When Cu3Sr2O5 (space group #65) is calculated with r2SCAN, the volume is 13.2 Å^3/atom.

We ran Stillinger-Weber (force field) on Hg4SSe3 (space group Amm2) and found that its volume is 27.3 Å^3/atom.

We ran HSE06+D3 on PtSn2S4Se2 (space group #8) and found that its volume is 23.0 Å^3/atom.

When Ge2Si5 (space group C2/m) is calculated with PBEsol, the volume is 20.7 Å^3/atom.